First-principles data

When a two-dimensional (2D) nanosheet of AlBP₂ is calculated with PBEsol (remark: doubtful: the cell and its end members may not have kept one structure), the alloy formation energy referenced to the corresponding BP and AlP sheets is 203.0 meV/atom.